Q: What does r2SCAN + T-matrix give for a manganese-for-silicon substitution in β-N4Si3 [P63/m] (charge state -2, 5 unpaired electrons) (remark: not checked against measurements; the defect's scattering is probably a little low; a charged defect's resonance can depend on the cell's size; leaves out scattering by the defect's spin or reorientation; this method makes the pure crystal's conductivity far too high)?
A: The lowest resonant phonon-scattering frequency (sharp or broad, from the scattering phase shifts) is 4.4 THz.

Q: What does PBEsol (partly with r2SCAN force constants) + T-matrix give for tungsten in an interstitial position in diamond (C) (neutral charge state) (remark: not checked against measurements; from a small supercell, whose images affect the defect strongly)?
A: The lowest resonant phonon-scattering frequency (sharp or broad, from the scattering phase shifts) is 5.0 THz.